Simulation summary

Compound & System & Theory & Remark & Bond length of the newly formed Y–Cl bond in the product state [Å] \\
\hline
fluorinated bixbyite Y2O3(111), with 9.3 F per nm² & etch step *YF3 + HCl(g) → *YF3-Cl + H (on 1 O) (HCl splitting its H-Cl bond), 1.94 nm² cell & r²SCAN+rVV10 & the surface has many forms, and lower ones may exist & 2.56 \\